Calculated properties

crystal; symmetry; method; remark; energy of mixing from CdGa2S4 and CdAl2S4 in the I-4 structure [meV/atom]
Cd2Al3GaS8; C2, No. 5; WC; doubtful: it includes the strain energy of another functional's geometry; 0.292
CdAlGaS4; I-4, No. 82; PW91; doubtful: it includes the strain energy of another functional's geometry; 0.834